Computed values

HISS run on tetragonal ordered KLiSe₀.₅Te₀.₅ [P4mm], +1.2% uniaxial strain along [110] finished: calculated smallest direct gap = 3.599 eV, energy relative to the unstrained cell = 0.489 meV/atom, uniaxial stress, positive in tension = 0.477 GPa
DFT (r2SCAN) run on orthorhombic Zn₃SeTe₂ [Imm2] finished: calculated smallest direct gap = 1.588 eV